[LAK] BeAg2SnSe4 (I-42m, tetragonal), point defect Zn_Be, substituted fraction x = 1/4 (remark: doubtful: it includes the strain energy of another functional's geometry): substitution energy = -0.25 eV
[MACE-MPA-0 (machine-learned potential)] InAsO4 (indium orthoarsenate) (Cmcm, orthorhombic), point defect Sn_In, substituted fraction x = 1/8: substitution energy = 0.06 eV
[GGA-PBEsol] SnGe4SSe4 (R3m), Al substituting for Sn, 1 in 4: substitution energy = 0.28 eV
[GGA-PBEsol] Ag5ZnIn (P4/mmm, tetragonal), point defect Si_In, substituted fraction x = 1/4: substitution energy = 0.75 eV
[DFT-LDA] La6Sn2NO (Fm-3m), C substituting for O, 1 in 4 (remark: doubtful: it includes the strain energy of another functional's geometry): substitution energy = 6.47 eV
[PET-OMat-S (machine-learned potential)] A15 V3Ni, point defect Pb_Ni, substituted fraction x = 1/8: substitution energy = 2.25 eV
[PET-OMat-S (machine-learned potential)] Hf3AlN (Cmcm), W substituting for Hf (15-fold site), 1 in 18: substitution energy = 1.40 eV
[HSE] cubic magnesium fluorozirconate, point defect Bi_Zr, substituted fraction x = 1/4: substitution energy = 10.10 eV